Computed values

At the ωB97M-V//ωB97X-D3(BJ) level, gaseous Co(acac) (name: (acetylacetonato)cobalt) shows a cobalt 4s content of the orbital containing the added electron in the relaxed negative ion of 69 %, a fraction of the relaxed anion's excess-electron orbital outside the occupied free-atom shells of 22 % and an RMS radius of the excess-electron orbital in the relaxed anion of 2.3 angstrom.

At the ωB97M-V//ωB97X-D3(BJ) level, gaseous CoO (name: cobalt monoxide) (remark: a ground state's spin is unsure) shows a cobalt 4s content of the orbital containing the added electron in the relaxed negative ion of 56 %, an oxygen 2p content of the orbital containing the added electron in the relaxed negative ion of 12 %, a cobalt 3d content of the orbital containing the added electron in the relaxed negative ion of 5 %, a fraction of the relaxed anion's excess-electron orbital outside the occupied free-atom shells of 23 % and an RMS radius of the excess-electron orbital in the relaxed anion of 2.0 angstrom.

At the ωB97M-V//ωB97X-D3(BJ) level, gaseous Co(NH2) (name: amidocobalt) shows a cobalt 4s content of the orbital containing the added electron in the relaxed negative ion of 61 %, a nitrogen 2p content of the orbital containing the added electron in the relaxed negative ion of 10 %, a nitrogen 2s content of the orbital containing the added electron in the relaxed negative ion of 4 %, a fraction of the relaxed anion's excess-electron orbital outside the occupied free-atom shells of 21 % and an RMS radius of the excess-electron orbital in the relaxed anion of 2.3 angstrom.

According to ωB97M-V//ωB97X-D3(BJ), gaseous Co(OH) (name: hydroxocobalt) has a cobalt 4s content of the orbital containing the added electron in the relaxed negative ion of 69 %, an oxygen 2p content of the orbital containing the added electron in the relaxed negative ion of 8 %, a fraction of the relaxed anion's excess-electron orbital outside the occupied free-atom shells of 18 % and an RMS radius of the excess-electron orbital in the relaxed anion of 2.2 angstrom.